DFT results

Q: What does r2SCAN give for Na4ReO5 [P-1]?
A: The formation energy from the elements is -1.88 eV per atom.

Q: What does r²SCAN+rVV10 give for AgLi2SbBr6 [R3, #146]?
A: The n-type DOS effective mass is 3.3 m_e, the conduction-band effective DOS at room temperature is 1.5e+20 per cm³, the ΔE to next CB is 0.42 eV, the hole effective mass is 1.5 m_e, the hole DOS mass m_dh is 3.6 m_e and the effective density of states for holes at room temperature is 1.7e+20 per cm³.